DFT results

r²SCAN gives Sr2Rh2GeSi (P4mm) (-3% biaxial strain in the (001) plane, other dimensions held) a mean nearest-neighbour distance of 2.637 Å, a minimum first-shell distance around Rh of 2.338 Å and a longest Rh–neighbour distance in the first coordination sphere of 2.438 Å.
HSE predicts that Cd2ZnWO6 (P21/c) (+3% shear strain between [001] and [010]) has a mean nearest-neighbour distance of 2.001 Å, a minimum first-shell distance around Cd of 2.234 Å and a longest Cd–neighbour distance in the first coordination sphere of 2.818 Å.
r²SCAN gives Co2NiAl5 (I4mm) (+2.4% uniaxial strain along [100], other dimensions held) a mean nearest-neighbour distance of 2.481 Å, a minimum first-shell distance around Co of 2.444 Å and a longest Co–neighbour distance in the first coordination sphere of 3.112 Å.
r²SCAN gives SnGe7C2 (I-4m2) (+1.5% uniaxial strain along [100], other dimensions held) a mean nearest-neighbour distance of 2.267 Å, a minimum first-shell distance around Ge of 2.134 Å and a longest Ge–neighbour distance in the first coordination sphere of 2.407 Å.
r²SCAN gives W3MoO12 (Pmmm) (+1.6% biaxial strain in the (010) plane, other dimensions held) a mean nearest-neighbour distance of 1.920 Å, a minimum first-shell distance around W of 1.918 Å and a longest W–neighbour distance in the first coordination sphere of 1.933 Å.
HSE predicts that SrLa2Te2F4 (I4/mmm) (+2% uniaxial strain along [001], other dimensions held) has a mean nearest-neighbour distance of 2.729 Å, a minimum first-shell distance around La of 2.654 Å and a longest La–neighbour distance in the first coordination sphere of 2.654 Å.
r²SCAN gives TiZr2C2 (Immm) (on the lattice of HfZr2C2) a mean nearest-neighbour distance of 2.292 Å and a ⟨dNN⟩ (Ti site, 4-fold coordination) of 2.291 Å.
r2SCAN+D3(BJ) predicts that SbS (P-3m1) (+1% biaxial strain in the (0001) plane, other dimensions held) has a mean nearest-neighbour distance of 2.745 Å, a minimum first-shell distance around S of 2.678 Å and a longest S–neighbour distance in the first coordination sphere of 2.912 Å.